r2SCAN with spin-orbit coupling predicts that ZrRuTe (space group F-43m) has a VBM spin splitting (r2SCAN) of 2 meV, a r2SCAN Rashba coefficient αR at the valence band maximum of 0.08 eV Å, a CB-edge spin splitting Δc from r2SCAN of 0.000 meV, a CBM Rashba splitting parameter calculated with r²SCAN of 0.00 eV Å and a valley splitting at the valence band maximum (r2SCAN) of 0.000 meV.
r2SCAN with spin-orbit coupling predicts that RbBiF4 (space group P-3m1) has a VBM spin splitting (r2SCAN) of 0.000 meV, a r2SCAN Rashba coefficient αR at the valence band maximum of 0.00 eV Å, a CB-edge spin splitting Δc from r2SCAN of 0.000 meV, a CBM Rashba splitting parameter calculated with r²SCAN of 0.00 eV Å and a valley splitting at the valence band maximum (r2SCAN) of 0.000 meV.
r2SCAN with spin-orbit coupling predicts that rhombohedral BiTl3Se3 (space group R3m) has a VBM spin splitting (r2SCAN) of 42 meV, a r2SCAN Rashba coefficient αR at the valence band maximum of 0.57 eV Å, a CB-edge spin splitting Δc from r2SCAN of 36 meV, a CBM Rashba splitting parameter calculated with r²SCAN of 0.68 eV Å and a fraction of the CBM spin texture along a single axis (r2SCAN) of 50 %.
r2SCAN with spin-orbit coupling gives triclinic Ta2Pb5O8I4 (space group P1) a VBM spin splitting (r2SCAN) of 45 meV, a r2SCAN Rashba coefficient αR at the valence band maximum of 0.48 eV Å, a r²SCAN VB-edge uniaxial spin fraction of 81 %, a r²SCAN-calculated overall uniaxial share of spin polarisation at the valence band edge of 80 % and a CB-edge spin splitting Δc from r2SCAN of 333 meV.
r2SCAN with spin-orbit coupling gives LiHfIrSn (space group F-43m) a VBM spin splitting (r2SCAN) of 70 meV, a r2SCAN Rashba coefficient αR at the valence band maximum of 0.37 eV Å, a CB-edge spin splitting Δc from r2SCAN of 223 meV and a valley splitting at the valence band maximum (r2SCAN) of 0.000 meV.
r2SCAN with spin-orbit coupling predicts that trigonal LaCa2H7 (space group P3m1) has a VBM spin splitting (r2SCAN) of 0.000 meV, a r2SCAN Rashba coefficient αR at the valence band maximum of 0.01 eV Å, a CB-edge spin splitting Δc from r2SCAN of 56 meV and a valley splitting at the valence band maximum (r2SCAN) of 0.000 meV.
r2SCAN with spin-orbit coupling predicts that tetragonal SnLa2Se4 (space group I-42d) has a VBM spin splitting (r2SCAN) of 17 meV, a CB-edge spin splitting Δc from r2SCAN of 3 meV and a valley splitting at the valence band maximum (r2SCAN) of 0.000 meV.
r2SCAN with spin-orbit coupling gives tetragonal SrAg2SiS4 (space group I-42m) a VBM spin splitting (r2SCAN) of 0.000 meV, a r2SCAN Rashba coefficient αR at the valence band maximum of 0.04 eV Å, a CB-edge spin splitting Δc from r2SCAN of 0.000 meV, a CBM Rashba splitting parameter calculated with r²SCAN of 0.03 eV Å and a valley splitting at the valence band maximum (r2SCAN) of 0.000 meV.
r2SCAN with spin-orbit coupling gives La4Ag6O4Se5 (space group I4/mmm) a VBM spin splitting (r2SCAN) of 0.000 meV, a r2SCAN Rashba coefficient αR at the valence band maximum of 0.00 eV Å, a CB-edge spin splitting Δc from r2SCAN of 0.000 meV, a CBM Rashba splitting parameter calculated with r²SCAN of 0.00 eV Å and a valley splitting at the valence band maximum (r2SCAN) of 0.000 meV.
r2SCAN with spin-orbit coupling predicts that Li2SiF6 (space group P312) has a VBM spin splitting (r2SCAN) of 2 meV, a CB-edge spin splitting Δc from r2SCAN of 0.000 meV, a CBM Rashba splitting parameter calculated with r²SCAN of 0.00 eV Å and a valley splitting at the valence band maximum (r2SCAN) of 2 meV.
r2SCAN with spin-orbit coupling gives MgZrI4 (space group P3m1) a VBM spin splitting (r2SCAN) of 129 meV, a CB-edge spin splitting Δc from r2SCAN of 48 meV and a valley splitting at the valence band maximum (r2SCAN) of 129 meV.
r2SCAN with spin-orbit coupling gives trigonal ThBi2Se5 (space group P-3m1) a VBM spin splitting (r2SCAN) of 0.000 meV, a r2SCAN Rashba coefficient αR at the valence band maximum of 0.00 eV Å, a CB-edge spin splitting Δc from r2SCAN of 0.000 meV, a CBM Rashba splitting parameter calculated with r²SCAN of 0.00 eV Å and a valley splitting at the valence band maximum (r2SCAN) of 0.000 meV.
r2SCAN with spin-orbit coupling predicts that tetragonal PbLi2SiS4 (space group I-42m) has a VBM spin splitting (r2SCAN) of 0.000 meV, a r2SCAN Rashba coefficient αR at the valence band maximum of 0.01 eV Å, a CB-edge spin splitting Δc from r2SCAN of 811 meV and a valley splitting at the valence band maximum (r2SCAN) of 0.000 meV.
r2SCAN with spin-orbit coupling predicts that double perovskite AgCs2AsCl6 has a VBM spin splitting (r2SCAN) of 0.000 meV, a r2SCAN Rashba coefficient αR at the valence band maximum of 0.00 eV Å, a CB-edge spin splitting Δc from r2SCAN of 0.000 meV, a CBM Rashba splitting parameter calculated with r²SCAN of 0.00 eV Å and a valley splitting at the valence band maximum (r2SCAN) of 0.000 meV.
r2SCAN with spin-orbit coupling predicts that tetragonal Rb2PoI6 (space group I4/m) has a VBM spin splitting (r2SCAN) of 0.000 meV, a r2SCAN Rashba coefficient αR at the valence band maximum of 0.00 eV Å, a CB-edge spin splitting Δc from r2SCAN of 0.000 meV, a CBM Rashba splitting parameter calculated with r²SCAN of 0.00 eV Å and a valley splitting at the valence band maximum (r2SCAN) of 0.000 meV.
r2SCAN with spin-orbit coupling predicts that Ag3Au5S4 (space group P1) has a VBM spin splitting (r2SCAN) of 30 meV, a CB-edge spin splitting Δc from r2SCAN of 75 meV and a valley splitting at the valence band maximum (r2SCAN) of 0.000 meV.